Simulation summary

Fe₂Ga₃Mn₄ (I4/mmm, no. 139), double counting: fixed, bands: r2scan, kelvin: 600
functional: r2SCAN+DMFT at 600 K with a fixed double counting, paramagnetic
energy gap from paramagnetic DMFT: 0.0 eV
maximum single-axis long-lived local moment of the paramagnetic phase from DMFT: 3.03 μB
maximum DMFT instantaneous local moment √⟨m_z²⟩: 3.32 μB

AsFeTi (P6̄2m, no. 189)
functional: PBEsol+DMFT at 600 K with a fixed double counting, paramagnetic
energy gap from paramagnetic DMFT: 0.0 eV
m*/m_band (DMFT): 2.84
γ_DMFT per f.u.: 45.2 mJ/(mol K²)
maximum DMFT instantaneous local moment √⟨m_z²⟩: 1.99 μB
local magnetic moment at long times in dynamical mean-field theory: 1.16 μB